Simulation summary

compound	symmetry	case	theory	result
Be0.5Mn0.5Se	F-43m	random alloy	r2SCAN meta-GGA	energy of mixing 52.8 meV atom⁻¹; interaction parameter Ω 0.423 eV per shared site; net magnetic spin moment μ_spin 0.00 μB per atom; volume expansion relative to Vegard's rule 0.0 %
ScIrGa4Al intermetallic	P4/mmm	193Ir Mössbauer effect	r2SCAN meta-GGA	quadrupole splitting ΔEQ of Ir 0.84 mm/s; iridium electric field gradient (Vzz) 5.47 ×10²¹ V/m²; electric field gradient asymmetry η at the iridium nucleus 0.00